DFT results

Task: estimate the r2SCAN meta-GGA result for orthorhombic La3RuSi2 [Pnma].
Answer: NN Ru–Si separation 2.52 Å, NN La–Ru separation 2.72 Å and NN La–Si separation 2.98 Å

Task: estimate the HSE06 hybrid DFT result for triclinic C13H10CdFNO5 [P-1].
Answer: calculated minimum direct energy gap 4.35 eV and calculated energy gap including spin-orbit interaction 4.33 eV

Q: What does r2SCAN meta-GGA give for Sr3Al2HfO9 [P-3m1]?
A: The reflectivity at 450 nm is 5 %, the reflectivity at 550 nm is 3 %, the reflectivity at 633 nm is 2 % and the reflectivity at 650 nm is 2 %.

Q: What does HSE06 hybrid DFT give for La6O8Se [R-3]?
A: The calculated minimum direct energy gap is 4.69 eV and the calculated energy gap including spin-orbit interaction is 4.47 eV.

Task: estimate the r2SCAN meta-GGA result for tetragonal Nb5MoRu2 [I4/mmm].
Answer: n(Nb 4d) per atom summed over filled states 4.1, centre of gravity of the occupied Nb 4d states with respect to the Fermi energy -2.51 eV, n(Mo 4d) per atom summed over filled states 5.3, centre of gravity of the occupied Mo 4d states with respect to the Fermi energy -2.24 eV, n(Ru 4d) per atom summed over filled states 7.2 and centre of gravity of the occupied Ru 4d states with respect to the Fermi energy -3.06 eV

Q: What does r2SCAN meta-GGA give for the 193Ir Mössbauer spectrum of MnIrGa [P-62m]?
A: The average isomer shift relative to Ir metal is 0.31 mm/s.

Task: estimate the r2SCAN shifted to the HSE06 gap result for monoclinic Ca2OClF [C2/m].
Answer: refractive index at 589 nm at 17° to the c axis 1.65, b-axis refractive index at 589 nm 1.69 and refractive index at 589 nm for light polarized at 56° to a 1.70

Task: estimate the r2SCAN+rVV10 result for orthorhombic K3AlSb2 [Ibam].
Answer: electron band mass 0.50 m_e

Task: estimate the r2SCAN meta-GGA result for ScPd2 [C2/m].
Answer: unscreened Drude plasma energy 4.24 eV, smallest eigenvalue of the unscreened plasma frequency tensor 3.92 eV, first (lowest) plasmon energy 9.86 eV, solar absorptance of an opaque sample 48 %, VLT (10 nm film) 25 % and energy width ΔE of the hyperbolic window 0.00 eV

Q: What does r2SCAN meta-GGA give for orthorhombic K5SbO4F2 [Amm2]?
A: The hole mass along the a-axis is 3.9 m_e and the m_h* (∥ b) is 45 m_e.

Task: estimate the r2SCAN+rVV10 result for tetragonal AgCmTe2 [P-42_1m].
Answer: mean atomic volume 30.4 Å³/atom

Task: estimate the r2SCAN meta-GGA result for monoclinic Mg5Al2 [C2/m].
Answer: resistivity–mean free path product along the worst axis 12.1 ×10⁻¹⁶ Ω m²

Q: What does r2SCAN+rVV10 give for orthorhombic K2PrI5 [Pnma]?
A: The electron band mass is 2.30 m_e.

Q: What does r2SCAN + spin-orbit coupling give for monoclinic K4Sr2SnP4 [Cc]?
A: The r2SCAN+SOC band gap is 1.22 eV.

Q: What does r2SCAN meta-GGA give for Lu3Ru2Hg [P4/mmm]?
A: The n(Lu 5d) per atom summed over filled states is 2.2, the centre of gravity of the occupied Lu 5d states with respect to the Fermi energy is -2.10 eV, the n(Lu 4f) per atom summed over filled states is 14, the centre of gravity of the occupied Lu 4f states with respect to the Fermi energy is -4.31 eV, the n(Ru 4d) per atom summed over filled states is 7.5 and the centre of gravity of the occupied Ru 4d states with respect to the Fermi energy is -1.77 eV.

Task: estimate the r2SCAN+rVV10 result for trigonal CsMgScBr6 [P312].
Answer: calculated band gap 3.75 eV

Task: estimate the r2SCAN meta-GGA result for orthorhombic IrCu5Zn6 [Cmmm].
Answer: energy width ΔE of the hyperbolic window 0.00 eV and average imaginary part of the interband relative permittivity (800–2500 nm) 57

Task: estimate the r2SCAN shifted to the HSE06 gap result for monoclinic Ba5Bi5O13 [C2].
Answer: refractive index at 589 nm at 39° to the c axis 2.35, b-axis refractive index at 589 nm 2.53 and refractive index at 589 nm for light polarized at 27° to a 2.64

Task: estimate the r2SCAN meta-GGA result for tetragonal ErV2Ga4 [I4/mmm].
Answer: imaginary part of the dielectric constant due to interband transitions at 3 eV 15 and imaginary part of the dielectric constant due to interband transitions at 5 eV 13

Q: What does r2SCAN+U give for monazite-type CeAsO4?
A: The second-order elastic constant C44 is 45.3 GPa, the second-order elastic constant C55 is 40.8 GPa, the second-order elastic constant C66 is 40.9 GPa, the second-order elastic constant C15 is 2.5 GPa, the second-order elastic constant C25 is -11.7 GPa and the second-order elastic constant C35 is -9.2 GPa.

Q: What does r2SCAN+rVV10 shifted to the HSE06 gap give for triclinic C5H5ON3 [P-1]?
A: The refractive index in the long-wavelength limit is 1.76, the ε_∞ is 3.11, the refractive index n (λ = 589 nm) is 1.81, the double refraction at long wavelengths is 0.444, the double refraction for 589 nm light is 0.487 and the constringence is 25.

Task: estimate the r2SCAN+rVV10 result for CsInP2Se7 [C2].
Answer: conduction-band density-of-states effective mass 2.0 m_e, CB effective density of states at 300 K 7.3e+19 cm⁻³, energy separation to the next conduction band 0.28 eV, hole effective mass m_p* 1.1 m_e, m_h* (DOS) 2.7 m_e and effective DOS N_v (T = 300 K) 1.1e+20 cm⁻³

Q: What does r2SCAN meta-GGA give for orthorhombic Ir2Cu3Zn3 [Pmmm]?
A: The L* (CIELAB colour) is 78, the CIE a* is 0.00, the b* (CIELAB color) is 4 and the C* value in CIELAB color space is 4.

Task: estimate the r2SCAN meta-GGA result for C36 Laves phase TaCo2.
Answer: formation enthalpy -0.10 eV atom⁻¹

Q: What does r2SCAN meta-GGA give for orthorhombic ZrRuAs [Pnma]?
A: The small-sphere absorption in water over the 400–700 nm range is 11 μm²/μm³ and the small-sphere absorption in water over the 700–1350 nm range is 3.3 μm²/μm³.

Task: estimate the r2SCAN meta-GGA result for monoclinic La(SH)S [P2_1/m].
Answer: NN H–S separation 1.34 Å and NN La–S separation 2.88 Å

Q: What does HSE06 hybrid DFT give for monoclinic PtTeICl [P2_1/m]?
A: The calculated minimum direct energy gap is 1.15 eV, the calculated energy gap including spin-orbit interaction is 0.51 eV and the calculated smallest same-k valence-to-conduction gap with SOC is 1.07 eV.

Task: estimate the r2SCAN meta-GGA result for tetragonal Sc3InAl2 [P4/mmm] (remark: metallic, and in good metals electrons carry most of the heat).
Answer: B/G 1.56, longitudinal speed of sound 5.92 km/s, speed of sound (transverse waves) 3.48 km/s, average elastic wave velocity v_m 3.86 km/s, Debye characteristic temperature 421 K and amorphous limit of the lattice thermal conductivity 0.96 W/(m K)

Task: estimate the r2SCAN+U+rVV10 result for triclinic K2PbVCl6 [P-1].
Answer: mean atomic volume 27.7 Å³/atom

Q: What does r2SCAN meta-GGA give for rhombohedral Dy2Fe17N3 [R-3m]?
A: The mean atomic volume is 12.4 Å³/atom.

Q: What does r2SCAN+U give for rhombohedral Mg2CoNpO6 [R3]?
A: The site-resolved magnetic moment (Co) is 2.58 Bohr magnetons and the site-resolved magnetic moment (Np) is 1.12 Bohr magnetons.

Q: What does r2SCAN meta-GGA give for orthorhombic Y8Si11 [Imm2]?
A: The mean atomic volume is 20.5 Å³/atom.